Ni(111) on La₂SiO₅(1̄01) | r2SCAN+rVV10 (remark: this method failed a lab check: a work of adhesion's change between two substrates) | reversible work per unit area to separate the interface into two free surfaces 1.18 J/m² | W_ad (capped at 2γ_metal) 1.18 J/m² | Young's contact angle 122 deg
P42/mnm CoF2(100) on Pbcn AlTaO4(010) | r2SCAN+rVV10 | work per unit area to separate the interface into two free surfaces 1.68 J/m² | smallest cross-interface atomic separation 1.78 Å | interface dipole (ID) 0.466 eV
hexagonal SrP(101̄0) with a trigonal SrMg₂Sb₂(0001) overlayer | r2SCAN+rVV10 with HSE06 band edges | VBO (SrMg₂Sb₂ relative to SrP) -0.0266 eV | CBO (SrMg₂Sb₂ relative to SrP) 0.132 eV
cubic InP(110) with a rhombohedral Ba₂NF(101̄4) overlayer | r2SCAN+rVV10 with HSE06 band edges | VBO (Ba₂NF relative to InP) 0.00632 eV | CBO (Ba₂NF relative to InP) 0.463 eV
Ni₃Ge/Ge(110) contact | r2SCAN | γ_int 0.809 J/m²
P-43m Cu3TaSe4(100) on Pa-3 FeS2(100) | r2SCAN+rVV10 with HSE06 band edges | VBO (Cu₃TaSe₄ relative to FeS₂) 0.251 eV | CBO (Cu₃TaSe₄ relative to FeS₂) 0.406 eV
tetragonal Sn(100) on top of tetragonal Ta₂Ni(101) | r2SCAN+rVV10 | work per unit area to separate the interface into two free surfaces 3.14 J/m² | smallest cross-interface atomic separation 2.52 Å | contact potential difference V_CPD -0.484 eV
orthorhombic BaCu₄S₃(010) on top of tetragonal PtS(112) | r2SCAN+rVV10 | work per unit area to separate the interface into two free surfaces 1.10 J/m² | smallest cross-interface atomic separation 2.23 Å | interface dipole (ID) -2.48 eV
TeO2 on HfSe3 | r2SCAN+rVV10 with HSE06 band edges | CBO (TeO₂ relative to HfSe₃) 1.70 eV
cubic YP(100) on top of tetragonal Rb₂HgO₂(001) | r2SCAN+rVV10 | smallest cross-interface atomic separation 2.42 Å | interface dipole (ID) 3.63 eV
Co1 Si2 Y1 (Cmcm, #63) | r2SCAN | net magnetization 0.00 Bohr magnetons per atom
rhombohedral PtCoO₂(0001) on top of hexagonal WC(101̄0) | r2SCAN+rVV10 | work per unit area to separate the interface into two free surfaces 6.37 J/m² | smallest cross-interface atomic separation 1.98 Å | contact potential difference V_CPD -0.187 eV